DFT results

We ran ωB97M-V/SMD//B3LYP-D4 with no outer waters on [Ni(C6H5N3)2(H2O)4]²⁺ dissolved in water (octahedral, triplet, ligand bound by 2 ring N, protonated at ring N ×2; ligand, in any protonation state: benzotriazole) and found that its intrinsic atomic orbital partial charge on nickel is 1.37 e, its mean intrinsic atomic orbital charge per benzotriazole ligand is 0.14 e, its average IAO charge per water ligand is 0.09 e, its net atomic charge of the most positive H from IAO population analysis is 0.434 e and its Ni spin population is 1.75.